{"compound": "Pt₂HfSe₂S₃Te", "space_group": "Cm, no. 8", "method": "r2SCAN+D3(BJ)", "remark": "doubtful", "near-Fermi-level density of states (DOS, window half-width ≈ 0.4 eV) [states/eV per atom]": 0.149}
{"compound": "FePd", "space_group": "P63/mmc", "system": "neutral Pd-on-Fe antisite, 36-atom cell", "method": "PBEsol", "near-Fermi-level density of states (DOS, window half-width ≈ 0.4 eV) [states/eV per atom]": 0.895, "spin polarization P close to the Fermi level [%]": -58.42, "total magnetization of the cell [μB]": 54.55, "highest spin magnetic moment among all atomic sites [μB]": 2.909}
{"compound": "Ga₂SbBi", "space_group": "R3m, no. 160", "system": "neutral V(Ga) defect (next to 3 Bi and 1 Sb), 28-atom supercell", "method": "LDA", "near-Fermi-level density of states (DOS, window half-width ≈ 0.4 eV) [states/eV per atom]": 0.292}
{"compound": "ordered TiSi₀.₅Ge₀.₅", "space_group": "P2₁/m, no. 11", "system": "Hf(Ti) defect (site 1 of 4), 1 out of 16", "method": "r2SCAN", "near-Fermi-level density of states (DOS, window half-width ≈ 0.4 eV) [states/eV per atom]": 0.411}
{"compound": "AgCuIn4", "space_group": "I422", "system": "Ni substituting for Cu, 1 in 4", "method": "PBEsol", "near-Fermi-level density of states (DOS, window half-width ≈ 0.4 eV) [states/eV per atom]": 0.384}
{"compound": "WTaTiN₃", "space_group": "P3m1, no. 156", "system": "neutral Oᵢ defect, 24-atom supercell", "method": "PBEsol", "remark": "doubtful: the average over energy may be far from the value at the Fermi level itself, and can even change the other way", "near-Fermi-level density of states (DOS, window half-width ≈ 0.4 eV) [states/eV per atom]": 0.243}
{"compound": "ordered W₀.₅Mo₀.₅Te₂", "system": "2D sheet", "method": "PBEsol", "near-Fermi-level density of states (DOS, window half-width ≈ 0.4 eV) [states/eV per atom]": 0.251}
{"compound": "Rh (rhodium)", "system": "neutral Heᵢ defect, 27-atom supercell", "method": "PBEsol", "near-Fermi-level density of states (DOS, window half-width ≈ 0.4 eV) [states/eV per atom]": 1.348}
{"compound": "Pt2CuAl", "space_group": "P4/mmm", "system": "neutral Pt vacancy, 32-atom cell", "method": "PBEsol", "near-Fermi-level density of states (DOS, window half-width ≈ 0.4 eV) [states/eV per atom]": 0.242}
{"compound": "ordered Hf₀.₅Zr₀.₅SeTe", "space_group": "P3m1, no. 156", "system": "neutral V(Se) defect (next to 3 Zr), 24-atom supercell", "method": "PBE", "near-Fermi-level density of states (DOS, window half-width ≈ 0.4 eV) [states/eV per atom]": 0.368}
{"compound": "rock-salt yttrium arsenide", "space_group": "Fm3̄m, no. 225", "system": "neutral V(As) defect, 32-atom supercell", "method": "PBEsol", "near-Fermi-level density of states (DOS, window half-width ≈ 0.4 eV) [states/eV per atom]": 0.233}
{"compound": "rock-salt scandium antimonide", "method": "PBE", "near-Fermi-level density of states (DOS, window half-width ≈ 0.4 eV) [states/eV per atom]": 0.204}